Calculated properties

reactant complex (RC) of the silylation CuI(g) + SiHCl$_{3}$(g) → Cu(SiCl$_{3}$)(g) + HI(g), singlet
functional: ωB97X-D3(BJ)
Cu-I distance (bond that the reaction breaks): 2.37 Å
Cu-I Mayer bond order (bond that the reaction breaks): 1.05
H-Si distance (bond that the reaction breaks): 1.46 Å
H-Si Mayer bond order (bond that the reaction breaks): 0.95
Cu-Si distance (bond that the reaction forms): 2.96 Å
Cu-Si Mayer bond order (bond that the reaction forms): 0.07